{"compound": "F diffusion along the coincidence interface of W(110) with N-terminated TiN(111)", "system": "matched at 14:13 surface cells, rotated by 0.8°, TiN strained by 0.8% and -2.2%", "method": "r2SCAN", "remark": "this method missed its lab check; an idealized interface; metastable, as the host can rebuild around the defect", "ΔE(F_i) relative to the most stable F state there [eV]": 1.26}